compound; space group; method; result
orthorhombic La₆In₅Sn; Cmmm; r2SCAN; "N_5d(EF) of La in states/(eV·La atom) 0.40; N_4f(EF) of La in states/(eV·La atom) 0.078; N_5s(EF) of In in states/(eV·In atom) 0.054; N_5p(EF) of In in states/(eV·In atom) 0.23; N_5s(EF) of Sn in states/(eV·Sn atom) 0.053; N_5p(EF) of Sn in states/(eV·Sn atom) 0.23"
C49 HfSi2; Cmcm; r2SCAN; "N_5d(EF) of Hf in states/(eV·Hf atom) 0.35; N_3p(EF) of Si in states/(eV·Si atom) 0.11"
orthorhombic BaSr₂Ga₂Sn₂; Immm; r2SCAN; "N_5d(EF) of Ba in states/(eV·Ba atom) 0.48; N_4d(EF) of Sr in states/(eV·Sr atom) 0.28; N_4s(EF) of Ga in states/(eV·Ga atom) 0.042; N_4p(EF) of Ga in states/(eV·Ga atom) 0.21; N_5s(EF) of Sn in states/(eV·Sn atom) 0.002; N_5p(EF) of Sn in states/(eV·Sn atom) 0.16"
BaNi6As2; P4/mmm; r2SCAN; "N_5d(EF) of Ba in states/(eV·Ba atom) 0.25; N_3d(EF) of Ni in states/(eV·Ni atom) 0.96; N_4s(EF) of As in states/(eV·As atom) 0.016; N_4p(EF) of As in states/(eV·As atom) 0.38"
orthorhombic Y₂Sc₅Ni₂; Cmce; r2SCAN; "N_4d(EF) of Y in states/(eV·Y atom) 0.99; N_3d(EF) of Sc in states/(eV·Sc atom) 0.90; N_3d(EF) of Ni in states/(eV·Ni atom) 0.34"
tetragonal ordered Mg₂.₅Zn₀.₅Sn₂; P4/mmm; r2SCAN; "N_3d(EF) of Zn in states/(eV·Zn atom) 0.006; N_5s(EF) of Sn in states/(eV·Sn atom) 0.065; N_5p(EF) of Sn in states/(eV·Sn atom) 0.53"
BaRu₄As₁₂ skutterudite; -; r2SCAN; "N_5d(EF) of Ba in states/(eV·Ba atom) 0.071; N_4d(EF) of Ru in states/(eV·Ru atom) 0.51; N_4s(EF) of As in states/(eV·As atom) 0.003; N_4p(EF) of As in states/(eV·As atom) 0.16"
tetragonal Ba₂AuTe₂F₂; P4̄m2; r2SCAN+rVV10; "N_5d(EF) of Ba in states/(eV·Ba atom) 0.11; N_5d(EF) of Au in states/(eV·Au atom) 0.45; N_5s(EF) of Te in states/(eV·Te atom) 0.016; N_5p(EF) of Te in states/(eV·Te atom) 1.04; N_2p(EF) of F in states/(eV·F atom) 0.020"